First-principles data

Formula	Symmetry	Theory	Formation energy [eV per atom]
Mn3Ni3Sn2	P4mm	DFT-PBEsol	-0.04